GaCo₈Mn₄Si₃ in R3̄m, #166 was studied in r²SCAN, where its electrons per atom (filled shells, Mn 3d) equals 5.8, its band centre from the Fermi level (filled shells, Mn 3d) equals -2.40 eV, its electrons per atom (filled shells, Co 3d) equals 8.0, its band centre from the Fermi level (filled shells, Co 3d) equals -2.04 eV, its electrons per atom (filled shells, Ga 4s) equals 1.2 and its band centre from the Fermi level (filled shells, Ga 4s) equals -7.74 eV. Within r²SCAN+rVV10, the 121Sb Mössbauer resonance in SbSCl₉ in R3̄m, #166 is found to have a mean isomer shift against InSb of 4.67 mm/s.